Within SCAN, WNiPt3 (Cm, no. 8) (remark: doubtful: it includes the strain energy of another functional's geometry) is found to have an excess enthalpy over a mechanical mixture of I4/m WNi4 and I4/m WPt4 of -64.75 meV/atom.